Simulation summary

K3P6N11 (P4132), Si on the N site (Si_N), site 12d at 0.12 0.2 0.45, in equilibrium with the phases into which the crystal would decompose by r2SCAN with HSE06 band edges => defect formation energy with E_F halfway between the VBM and CBM 4.82 eV
zinc-blende ZnS (F-43m), Ca hopping between interstitial positions, charge state +2 by r2SCAN => three-dimensional migration energy 0.80 eV
V3Cr3Ga2(10-11) surface (R32), terminated by half a plane of V, with VCrGa beneath by r2SCAN => isotropic surface stress f (tensile positive) 1.2 N/m
double perovskite La2NiMnO6(1 0 -1) surface (P21/c), O-terminated, with O and O beneath, from the bulk band edges by r2SCAN+U => CBM depth below vacuum 4.10 eV